Computed values

gaseous Zr(SiH3)(OMe)3⁺, doublet, cation of: trimethoxo(silyl)zirconium by ωB97X-D3(BJ) => Hirshfeld charge on the Zr atom 0.92 e, Hirshfeld charge on the silyl ligand 0.38 e, Hirshfeld charge on each methoxo ligand -0.10 e, Hirshfeld spin population on the Zr atom 0.31, Hirshfeld spin population on the silyl ligand 0.68, Hirshfeld spin population on each methoxo ligand 0
gaseous ZrCl3(NSi2H6)⁺, doublet, cation of: trichloro(disilylamido)zirconium by ωB97X-D3(BJ) => Hirshfeld charge on the Zr atom 0.74 e, Hirshfeld charge on each Cl atom -0.08 e, Hirshfeld charge on the disilylamido ligand 0.51 e, Hirshfeld spin population on the Zr atom 0.03, Hirshfeld spin population on each Cl atom 0.02, Hirshfeld spin population on the disilylamido ligand 0.93
gaseous ZrEt, name: ethylzirconium by ωB97X-D3(BJ) (remark: a ground state's spin is unsure) => Hirshfeld charge on the Zr atom 0.17 e, Hirshfeld charge on the ethyl ligand -0.17 e, Hirshfeld spin population on the Zr atom 0.98, Hirshfeld spin population on the ethyl ligand 0.02
gaseous ZrCl2(NH2)2⁺, doublet, cation of: diamidodichlorozirconium by ωB97X-D3(BJ) => Hirshfeld charge on the Zr atom 0.85 e, Hirshfeld charge on each Cl atom -0.10 e, least positive Hirshfeld charge on one amido ligand 0.16 e, most positive Hirshfeld charge on one amido ligand 0.18 e, Hirshfeld spin population on the Zr atom -0.07, Hirshfeld spin population on each Cl atom 0.00
gaseous Zr(CH2tBu)Cl3, name: trichloro(neopentyl)zirconium by ωB97X-D3(BJ) => Hirshfeld charge on the Zr atom 0.62 e, Hirshfeld charge on the neopentyl ligand -0.07 e, Hirshfeld charge on each Cl atom -0.18 e
gaseous ZrF3(NH2)⁺, doublet, cation of: amidotrifluorozirconium by ωB97X-D3(BJ) => Hirshfeld charge on the Zr atom 1.21 e, Hirshfeld charge on each F atom -0.21 e, Hirshfeld charge on the amido ligand 0.42 e, Hirshfeld spin population on the Zr atom 0.04, Hirshfeld spin population on each F atom 0.00, Hirshfeld spin population on the amido ligand 0.95
gaseous ZrCl4(C2H4)⁻, doublet, anion of: tetrachloro(ethylene)zirconium by ωB97X-D3(BJ) => Hirshfeld charge on the Zr atom 0.45 e, Hirshfeld charge on each Cl atom -0.32 e, Hirshfeld charge on the ethylene ligand -0.19 e, Hirshfeld spin population on the Zr atom 0.34, lowest Hirshfeld spin population on one Cl atom 0.01, highest Hirshfeld spin population on one Cl atom 0.04
gaseous ZrBr4⁻, doublet, anion of: zirconium tetrabromide by ωB97X-D3(BJ) => Hirshfeld charge on the Zr atom 0.28 e, Hirshfeld charge on each Br atom -0.32 e, Hirshfeld spin population on the Zr atom 0.82, Hirshfeld spin population on each Br atom 0.04
gaseous ZrOCl2⁻, doublet, anion of: dichlorooxozirconium by ωB97X-D3(BJ) => Hirshfeld charge on the Zr atom 0.32 e, Hirshfeld charge on the O atom -0.56 e, Hirshfeld charge on each Cl atom -0.38 e, Hirshfeld spin population on the Zr atom 0.95, Hirshfeld spin population on the O atom 0.01, Hirshfeld spin population on each Cl atom 0.02
gaseous ZrF4(NCMe), name: (acetonitrile)tetrafluorozirconium by ωB97X-D3(BJ) => Hirshfeld charge on the Zr atom 0.90 e, Hirshfeld charge on each F atom -0.29 e, Hirshfeld charge on the acetonitrile ligand 0.25 e
gaseous ZrCl3(NEtMe), name: trichloro(ethylmethylamido)zirconium by ωB97X-D3(BJ) => Hirshfeld charge on the Zr atom 0.62 e, least positive Hirshfeld charge on one Cl atom -0.22 e, most positive Hirshfeld charge on one Cl atom -0.19 e, Hirshfeld charge on the ethylmethylamido ligand 0.00 e
gaseous ZrH2Cl2, name: dichlorodihydridozirconium by ωB97X-D3(BJ) => Hirshfeld charge on the Zr atom 0.66 e, Hirshfeld charge on each H atom -0.17 e, Hirshfeld charge on each Cl atom -0.17 e
gaseous Zr(NMe2)2(OH)2⁺, doublet, cation of: bis(dimethylamido)dihydroxozirconium by ωB97X-D3(BJ) => Hirshfeld charge on the Zr atom 0.88 e, least positive Hirshfeld charge on one dimethylamido ligand 0.06 e, most positive Hirshfeld charge on one dimethylamido ligand 0.39 e, Hirshfeld charge on each hydroxo ligand -0.17 e, Hirshfeld spin population on the Zr atom -0.04, lowest Hirshfeld spin population on one dimethylamido ligand 0.17
gaseous ZrOCl, name: chlorooxozirconium by ωB97X-D3(BJ) => Hirshfeld charge on the Zr atom 0.70 e, Hirshfeld charge on the O atom -0.46 e, Hirshfeld charge on the Cl atom -0.24 e, Hirshfeld spin population on the Zr atom 0.98, Hirshfeld spin population on the O atom 0.00, Hirshfeld spin population on the Cl atom 0.01
gaseous ZrS⁺, doublet, cation of: zirconium monosulfide by ωB97X-D3(BJ) => Hirshfeld charge on the Zr atom 1.17 e, Hirshfeld charge on the S atom -0.17 e, Hirshfeld spin population on the Zr atom 1.06, Hirshfeld spin population on the S atom -0.06
gaseous ZrF3(NMe2), name: (dimethylamido)trifluorozirconium by ωB97X-D3(BJ) => Hirshfeld charge on the Zr atom 0.91 e, Hirshfeld charge on each F atom -0.29 e, Hirshfeld charge on the dimethylamido ligand -0.05 e
gaseous Zr(NH2)3(NMe2)⁺, doublet, cation of: triamido(dimethylamido)zirconium by ωB97X-D3(BJ) => Hirshfeld charge on the Zr atom 0.86 e, Hirshfeld charge on each amido ligand -0.09 e, Hirshfeld charge on the dimethylamido ligand 0.41 e, Hirshfeld spin population on the Zr atom 0.01, Hirshfeld spin population on each amido ligand 0.03, Hirshfeld spin population on the dimethylamido ligand 0.94
gaseous ZrCl3(OEt), name: trichloro(ethoxo)zirconium by ωB97X-D3(BJ) => Hirshfeld charge on the Zr atom 0.70 e, Hirshfeld charge on each Cl atom -0.20 e, Hirshfeld charge on the ethoxo ligand -0.10 e
gaseous ZrCl4(PH3)⁺, doublet, cation of: tetrachloro(phosphine)zirconium by ωB97X-D3(BJ) => Hirshfeld charge on the Zr atom 0.65 e, least positive Hirshfeld charge on one Cl atom -0.08 e, most positive Hirshfeld charge on one Cl atom -0.03 e, Hirshfeld charge on the phosphine ligand 0.61 e, Hirshfeld spin population on the Zr atom 0.02, lowest Hirshfeld spin population on one Cl atom 0.00
gaseous ZrCp(OH)3, name: (cyclopentadienyl)trihydroxozirconium by ωB97X-D3(BJ) => Hirshfeld charge on the Zr atom 0.71 e, Hirshfeld charge on the cyclopentadienyl ligand -0.03 e, Hirshfeld charge on each hydroxo ligand -0.23 e
gaseous ZrEtCl3, name: trichloro(ethyl)zirconium by ωB97X-D3(BJ) => Hirshfeld charge on the Zr atom 0.65 e, Hirshfeld charge on the ethyl ligand -0.11 e, Hirshfeld charge on each Cl atom -0.18 e
gaseous Zr(vinyl)4⁻, doublet, anion of: tetravinylzirconium by ωB97X-D3(BJ) => Hirshfeld charge on the Zr atom 0.58 e, Hirshfeld charge on each vinyl ligand -0.40 e, Hirshfeld spin population on the Zr atom 0.58, Hirshfeld spin population on each vinyl ligand 0.10
gaseous Zr(OH)4⁺, doublet, cation of: tetrahydroxozirconium by ωB97X-D3(BJ) => Hirshfeld charge on the Zr atom 1.13 e, least positive Hirshfeld charge on one hydroxo ligand -0.11 e, most positive Hirshfeld charge on one hydroxo ligand 0.05 e, Hirshfeld spin population on the Zr atom -0.03, lowest Hirshfeld spin population on one hydroxo ligand 0.00, highest Hirshfeld spin population on one hydroxo ligand 0.52
gaseous ZrCl(OH)2⁻, singlet, anion of: chlorodihydroxozirconium by ωB97X-D3(BJ) => Hirshfeld charge on the Zr atom 0.03 e, Hirshfeld charge on the Cl atom -0.37 e, Hirshfeld charge on each hydroxo ligand -0.33 e
gaseous ZrCl3(OSiH3)⁺, doublet, cation of: trichloro(siloxo)zirconium by ωB97X-D3(BJ) => Hirshfeld charge on the Zr atom 0.91 e, least positive Hirshfeld charge on one Cl atom -0.08 e, most positive Hirshfeld charge on one Cl atom 0.09 e, Hirshfeld charge on the siloxo ligand -0.02 e, Hirshfeld spin population on the Zr atom 0.00, lowest Hirshfeld spin population on one Cl atom 0.00
gaseous ZrF3(NH2)⁻, doublet, anion of: amidotrifluorozirconium by ωB97X-D3(BJ) => Hirshfeld charge on the Zr atom 0.41 e, Hirshfeld charge on each F atom -0.37 e, Hirshfeld charge on the amido ligand -0.30 e, Hirshfeld spin population on the Zr atom 0.92, Hirshfeld spin population on each F atom 0.02, Hirshfeld spin population on the amido ligand 0.03
gaseous ZrCp(NMe2)⁻, quartet, anion of: (cyclopentadienyl)(dimethylamido)zirconium by ωB97X-D3(BJ) (remark: a ground state's spin is unsure) => Hirshfeld charge on the Zr atom -0.06 e, Hirshfeld charge on the cyclopentadienyl ligand -0.54 e, Hirshfeld charge on the dimethylamido ligand -0.40 e, Hirshfeld spin population on the Zr atom 2.32, Hirshfeld spin population on the cyclopentadienyl ligand 0.55, Hirshfeld spin population on the dimethylamido ligand 0.13
gaseous ZrOF⁻, singlet, anion of: fluorooxozirconium by ωB97X-D3(BJ) => Hirshfeld charge on the Zr atom -0.09 e, Hirshfeld charge on the O atom -0.56 e, Hirshfeld charge on the F atom -0.35 e
gaseous Zr(NEtMe)4⁺, doublet, cation of: tetrakis(ethylmethylamido)zirconium (TEMAZ) by ωB97X-D3(BJ) => Hirshfeld charge on the Zr atom 0.67 e, least positive Hirshfeld charge on one ethylmethylamido ligand -0.02 e, most positive Hirshfeld charge on one ethylmethylamido ligand 0.39 e, Hirshfeld spin population on the Zr atom 0.00, lowest Hirshfeld spin population on one ethylmethylamido ligand 0.01, highest Hirshfeld spin population on one ethylmethylamido ligand 0.93
gaseous Zr(OH)2⁺, doublet, cation of: dihydroxozirconium by ωB97X-D3(BJ) => Hirshfeld charge on the Zr atom 1.17 e, Hirshfeld charge on each hydroxo ligand -0.09 e, Hirshfeld spin population on the Zr atom 0.98, Hirshfeld spin population on each hydroxo ligand 0.01
gaseous ZrCl3(O2CH)⁺, doublet, cation of: trichloro(formato)zirconium by ωB97X-D3(BJ) => Hirshfeld charge on the Zr atom 0.85 e, least positive Hirshfeld charge on one Cl atom -0.04 e, most positive Hirshfeld charge on one Cl atom 0.09 e, Hirshfeld charge on the formato ligand 0.00 e, Hirshfeld spin population on the Zr atom 0.00, lowest Hirshfeld spin population on one Cl atom 0.00
gaseous ZrF2(NMe2)2⁺, doublet, cation of: bis(dimethylamido)difluorozirconium by ωB97X-D3(BJ) => Hirshfeld charge on the Zr atom 0.95 e, Hirshfeld charge on each F atom -0.25 e, least positive Hirshfeld charge on one dimethylamido ligand 0.11 e, most positive Hirshfeld charge on one dimethylamido ligand 0.45 e, Hirshfeld spin population on the Zr atom -0.04, Hirshfeld spin population on each F atom 0.00